First-principles data

[DFT-r2SCAN] magnesium tantalum niobium oxide MgTaNbO6 (space group P2_12_12, orthorhombic), T/K = 300: 100 × F_cubic/F_harmonic at classical thermal displacements = 14, four-phonon scattering as a percentage of all scattering of heat-carrying phonons = 3, coherence contribution to lattice thermal conductivity in percent = 9
[r²SCAN+rVV10] MgCdSe2 (space group Pc), at 300 K: 100 × F_cubic/F_harmonic at classical thermal displacements = 24, four-phonon scattering as a percentage of all scattering of heat-carrying phonons = 14, coherence contribution to lattice thermal conductivity in percent = 3
[DFT-r2SCAN] DyVO4 (dysprosium vanadate) (space group I4_1/amd, tetragonal), T/K = 300: 100 × F_cubic/F_harmonic at classical thermal displacements = 14, four-phonon scattering as a percentage of all scattering of heat-carrying phonons = 7, coherence contribution to lattice thermal conductivity in percent = 4
[r²SCAN+rVV10] PdSe2 (space group P21/c), at 300 K: 100 × F_cubic/F_harmonic at classical thermal displacements = 17, four-phonon scattering as a percentage of all scattering of heat-carrying phonons = 13, coherence contribution to lattice thermal conductivity in percent = 1